First-principles data

When a neutral Y vacancy in Y2RhGa6 [P-3] (27-atom cell, from the pure elements) is calculated with DFT (PBEsol), the defect formation enthalpy ΔH_f is 2.98 eV.

We ran DFT (PBEsol) on a neutral Si vacancy (site 1 of 4) in Sr5Ca3Si4 [Pm] (24-atom cell, from the pure elements) and found that its defect formation enthalpy ΔH_f is 2.35 eV.

When the neutral niobium vacancy in Nb3Mo3CoAl [R3] (32-atom simulation cell, with respect to the elemental phases) is calculated with SevenNet-0 (machine-learned potential), the defect formation enthalpy ΔH_f is 2.72 eV.

We ran HSE06 hybrid DFT on a neutral tellurium-on-zinc antisite defect (next to 1 S and 3 Te) in Zn4STe3 [Amm2] (32-atom simulation cell, with respect to the elemental phases) and found that its defect formation enthalpy ΔH_f is 3.03 eV.

We ran DFT (PBEsol) on the neutral sulfur vacancy (next to 2 Cd and 2 Mg) in MgCd5S2Te4 [Cm] (24-atom simulation cell, with respect to the elemental phases) and found that its defect formation enthalpy ΔH_f is 3.10 eV.

When a neutral germanium-on-titanium antisite defect in Hf3Ti3Ge2Si [P31m] (27-atom simulation cell, with respect to the elemental phases) is calculated with mBEEF (remark: doubtful: it includes the strain energy of another functional's geometry), the defect formation enthalpy ΔH_f is 1.18 eV.

We ran AM05 on the neutral indium vacancy in KInP [C2/m] (36-atom simulation cell, with respect to the elemental phases) (remark: doubtful: it includes the strain energy of another functional's geometry) and found that its defect formation enthalpy ΔH_f is 2.50 eV.

We ran MS1 on a neutral Ag vacancy (5-fold site) in SrAg4 [I4/mmm] (25-atom cell, Ag-rich) (remark: doubtful: it includes the strain energy of another functional's geometry) and found that its defect formation enthalpy ΔH_f is 0.58 eV.

We ran TM on the neutral nitrogen vacancy (next to 6 V) in Zr4V2C3N3 [P3m1] (36-atom simulation cell, with respect to the elemental phases) (remark: doubtful: it includes the strain energy of another functional's geometry) and found that its defect formation enthalpy ΔH_f is 1.07 eV.

We ran r2SCAN meta-GGA on a neutral selenium-on-sulfur antisite defect (site 1 of 2) in Cd4SSe3 [Pm] (32-atom simulation cell, with respect to the elemental phases) and found that its defect formation enthalpy ΔH_f is 0.11 eV.

We ran HSE06 hybrid DFT on the neutral selenium vacancy (next to 3 Cu and 1 Mn) in Cu6MnWSe8 [P-4m2] (32-atom simulation cell, with respect to the elemental phases) (remark: doubtful: it includes the strain energy of another functional's geometry) and found that its defect formation enthalpy ΔH_f is 0.80 eV.

When the neutral platinum vacancy in MgPtAl [Pnma] (24-atom simulation cell, with respect to the elemental phases) is calculated with r2SCAN+rVV10 (remark: doubtful: it includes the strain energy of another functional's geometry), the defect formation enthalpy ΔH_f is 3.20 eV.